{"formula": "RbTl₂InBr₄", "sg": "No. 10", "case": "lead incorporated on the thallium sublattice (PbTl) (site 1 of 2), on 1 of 8 sublattice sites", "xc": "SCAN+rVV10", "remark": "doubtful: it includes the strain energy of another functional's geometry", "substitution energy [eV]": 1.54}
{"formula": "Rh₆Al₂B", "sg": "No. 225", "xc": "DFT-r2SCAN", "lattice constant a [Å]": 7.805}
{"formula": "Sr3LaFe4O12", "sg": "Im-3m", "xc": "DFT-PBEsol", "remark": "doubtful", "spin polarisation near the Fermi level [%]": -47.51}
{"formula": "Mn₂ZnC", "case": "(112̄0)-cut slab, around 8 Å in thickness, indices relative to the ordered structure's axes", "xc": "DFT-PBEsol", "work function [eV]": 4.20}
{"formula": "Rb₃RhClF₅", "sg": "No. 8", "xc": "rev-vdW-DF2", "remark": "doubtful: it includes the strain energy of another functional's geometry", "energy of mixing from Rb3RhCl6 and Rb3RhF6 in the P-3m1 structure [meV/atom]": 4.362}
{"formula": "Co₃Ag₂Cu₂", "sg": "No. 160", "xc": "DFT-PBEsol", "lowest optical phonon at the zone centre (negative if imaginary) [cm⁻¹]": 45.82}
{"formula": "ZrRuIrAl", "sg": "F-43m", "case": "(110) surface, 6.6 Å film", "xc": "DFT-r2SCAN", "surface energy [J/m²]": 2.39}
{"formula": "SrCa₅Se₆", "sg": "No. 12", "case": "(010) face, thickness t = 18.9 Å", "xc": "DFT-HSE06", "electron affinity [eV]": 2.32}
{"formula": "CdSnO3", "sg": "Pnma", "case": "Bi substituting for Sn, 1 in 8", "xc": "DFT-r2SCAN", "lattice constant a [Å]": 5.637, "lattice constant b [Å]": 7.966, "lattice constant c [Å]": 5.510, "mean distance from the doped site to its 6 nearest neighbours [Å]": 2.183, "change in volume per atom [%]": 2.080}
{"formula": "CdO", "sg": "No. 194", "case": "(0001) face, thickness t = 9.5 Å", "xc": "TASK", "ionization potential [eV]": 4.97}
{"formula": "Ti2ZnSb3", "sg": "P-4m2", "case": "Au substituting for Zn, 1 in 4", "xc": "DFT-r2SCAN", "density of states within about 0.4 eV of the Fermi level [states/eV per atom]": 0.624}
{"formula": "MgZr₂", "case": "(101̄1)-cut slab, roughly 14 Å in thickness, outermost Mg sites occupied by Cd", "xc": "DFT-HSE06", "density of states within about 0.2 eV of the Fermi level [states/eV per atom]": 0.639}